Calculated properties

silver indium antimonide Ag$_{6}$InSb (P$\bar{6}$m2) by r²SCAN => unscreened free-electron (Drude) plasma energy 5.55 eV, smallest principal Drude plasma energy ħω_p 5.40 eV, lowest plasmon frequency 10.44 eV, negative of the ratio of the real to the imaginary part of the permittivity at 633 nm 1.2, fraction of incident sunlight absorbed by an opaque specimen 27 %, daylight transmission at 10 nm thickness 29 %
scandium ruthenium antimonide ScRuSb (P$\bar{6}$2m) by r²SCAN => unscreened free-electron (Drude) plasma energy 3.63 eV, smallest principal Drude plasma energy ħω_p 1.45 eV, lowest plasmon frequency 18.28 eV, fraction of incident sunlight absorbed by an opaque specimen 48 %, daylight transmission at 10 nm thickness 22 %, width of the hyperbolic region 0.43 eV
Sc$_{8}$C$_{3}$NSe$_{3}$ (R$\bar{3}$m) by r²SCAN => unscreened free-electron (Drude) plasma energy 2.43 eV, smallest principal Drude plasma energy ħω_p 1.70 eV, lowest plasmon frequency 1.06 eV, photon-energy span of the clear window above the plasmon 0.00 eV, fraction of incident sunlight absorbed by an opaque specimen 66 %, daylight transmission at 10 nm thickness 43 %
MgPd7Te2 (I4/mmm) by r²SCAN => unscreened free-electron (Drude) plasma energy 3.52 eV, smallest principal Drude plasma energy ħω_p 3.44 eV, negative of the ratio of the real to the imaginary part of the permittivity at 633 nm 0.38, fraction of incident sunlight absorbed by an opaque specimen 38 %, daylight transmission at 10 nm thickness 23 %, width of the hyperbolic region 0.00 eV